Si dangling bond with two Si and one O back bonds near the Si(001)/HfSiO4 interface (0.6 Å into the Si from interface 2, the lower (001) face of Si against HfSiO4, total charge 0, reaction: Si• + H2O → Si-OH + H) was studied in HISS + transition-state theory with a kT/h prefactor (remark: one path at one site in one model; the bonds that change differ from those named; the released atom ends up bonded, not free; the products have a lower arrangement; not checked against measurements), where its log10 of the zero-point-corrected reverse rate per second (at 125 °C) equals 3.0 and its log10 of the zero-point-corrected reverse rate per second (at 400 °C) equals 7.3.
Within RPBE, an O vacancy near the Si(001)/SiO2 boundary (model no. 2) (1.4 Å into the amorphous SiO2 from interface 1, total charge 0, reaction: Si-Si + H2O → Si-OH + H-Si) (remark: one path at one site in one model; not checked against measurements) is found to have a reverse barrier of 2.10 eV.
polar orthorhombic (Pca21) HfO2 with Sn on 6.25% of the cation sites (stress-free, one quasi-random Hf30Sn2O64 cell, uniform polarization reversal with oxygen crossing the cation planes, through Pbcm) was studied in GGA-PBEsol (remark: the same calculation in r2SCAN+rVV10 missed its lab check; real films switch at far lower fields), where its intrinsic coercive field from the path's steepest slope (forward) equals 17.4 MV/cm and its intrinsic coercive field from the path's steepest slope (backward) equals 17.3 MV/cm.
MoOI* → MoO* + I* on Mo(111) was studied in rev-vdW-DF2 (remark: this method missed its lab check), where its activation barrier from the adsorbed reactant equals 0.54 eV.
vacancy-compensated Yb-doped Pca2₁ Hf0.5Zr0.5O2, Yb on 6.25% of cation sites and vacancies on 1.56% of O sites (stress-free boundary conditions, one quasirandom Hf15Zr15Yb2O63 simulation cell, whole-cell polarization switching that swaps polar and spacer layers) was studied in r2SCAN+rVV10 (remark: this method missed its lab check; real films switch at far lower fields), where its intrinsic coercive field from the path's steepest slope (forward) equals 10.3 MV/cm and its intrinsic coercive field from the path's steepest slope (backward) equals 9.9 MV/cm.
Within r²SCAN, Fe hopping between interstitial positions in c-indium(III) oxide (path: the lowest for long-range travel, charge +3) (remark: a rival form or path lies close; the supercell may bias an open shell's anisotropy; it may have changed its form; not checked against measurements) is found to have a migration barrier at -2% biaxial strain in the (001) plane in the most favourable orientation of 1.062 eV and a migration barrier at +2% biaxial strain in the (001) plane in the most favourable orientation of 0.745 eV.
Within PBEsol + transition-state theory with r2SCAN vibrations, Y_Si-V_Si pair in YSi (yttrium monosilicide) in Cmcm, No. 63 (remark: the same calculation in r2SCAN missed its lab check on diffusion in compounds; a lower path may exist) is found to have a log10 of the defect's own diffusion coefficient in cm²/s at 300 °C (along b) of -35.9.
Within r²SCAN, an O atom (bonded to 3 Ga; 2.83 Å from the defect) at interstitial H (charge -1; as H on metal; nearest metals Ga at 1.6 Å, Zn at 1.8 Å, Ga at 2.9 Å, Ga at 3.2 Å and Zn at 3.2 Å) in a-Ga-Zn-O (cation ratio Ga:Zn = 2:1) (remark: not checked against measurements; a learned potential made the glass; usually not the lowest form at this charge; includes a lasting rearrangement of the glass; without the cell's charged background, about 0.2 eV higher per unit of positive charge; with the core hole its sign may differ) is found to have an initial-state O 1s binding-energy shift (relative to its element's mean in the defect-free film) of 0.56 eV and an initial-state O 1s binding-energy shift (relative to the same atom without the defect) of 0.30 eV.
a 3-atom Pd cluster on bare NiSi(010), in the setting Pnma, whose b is the shortest axis (putative ground state, reactive adsorption included) was studied in RPBE (remark: the same calculation in r2SCAN+rVV10 missed its lab check; may include a change of the surface itself; it reacts with the surface, and a lower structure may well be missing; the thin slab distorts; the surface is metastable, as it has a lower form), where its binding energy per atom against isolated adatoms (positive if bound) equals 0.09 eV and its binding energy per atom against free atoms (positive if bound) equals 4.12 eV.
Within transition-state theory on rev-vdW-DF2//r2SCAN+rVV10 (no better than guessing on published processes), the initial uptake of dichlorobis(cyclopentadienyl)hafnium with no inhibitor on clean tungsten (110) versus OH-terminated amorphous SiO2 (4.1 OH/nm²) (precursor pressure at the surface 10 Pa) (remark: this method missed its lab check on sticking probabilities; first steps on ideal surfaces, not a film's selectivity; one patch of a glass that a learned potential made; the reference surface relaxed to a lower form; the slab has a lower form; this approach missed its lab check on selectivity; uptake on SiO2 may be too low; uptake on W(110) may be too high) is found to have a log10 of the uptake rate on W(110) over that on SiO2 (150 °C) of 3.9, a log10 of the uptake rate on W(110) over that on SiO2 (250 °C) of 4.5 and a log10 of the uptake rate on W(110) over that on SiO2 (350 °C) of 4.9.
Within r2SCAN+rVV10, the reaction [C2H3O2]* + Hf(MeCp)2Me2 → Me* + [C2H3O2]Hf(MeCp)2Me* (Hf(MeCp)2Me2 = dimethylbis(methylcyclopentadienyl)hafnium) at a full inhibitor layer of acetic acid (bound by AcOH + OH* → C2H3O2* + H2O; 6.7 per nm²), less one molecule per cell, on amorphous HfO2 with 6.7 OH per 100 Å² of surface (supercell area of 1.19 nm²) (remark: not checked against measurements; one patch of a glass that a learned potential made) is found to have a transition-state energy (relative to the separated reactants) of 0.87 eV, an activation barrier (from the adsorbed state) of 1.68 eV and a reaction energy (from the separated reactants to the adsorbed products) of 0.50 eV.
Within rev-vdW-DF2, CH2C(C)CH* → CH2C(C)C* + H* on Ru(10-15) (remark: not checked against measurements) is found to have a reaction energy (each species adsorbed separately) of -0.11 eV.